Calculated properties

transition-state theory on rev-vdW-DF2//r2SCAN+rVV10 gives the reaction S-H* + TiCl4 → S-TiCl3* + HCl (first ligand exchange) on Ge(100)-(2×1) with one SH and one H per dimer, all SH on the same side of the dimer row (surface supercell of 1.28 nm²) (remark: r2SCAN+rVV10 missed its lab check on barriers) a base-10 logarithm of the per-site rate (s⁻¹, per free site) of barrier crossing from the gas at 1 Torr and 100 °C of -3.9, a base-10 logarithm of the per-site rate (s⁻¹, per free site) of barrier crossing from the gas at 1 Torr and 200 °C of -3.0, a base-10 logarithm of the per-site rate (s⁻¹, per free site) of barrier crossing from the gas at 1 Torr and 300 °C of -2.3, a base-10 logarithm of the per-site rate (s⁻¹, per free site) of barrier crossing from the gas at 1 Torr and 400 °C of -1.9, a log10(k/s⁻¹) from the adsorbed state at 100 °C of 4.3 and a log10(k/s⁻¹) from the adsorbed state at 200 °C of 6.1.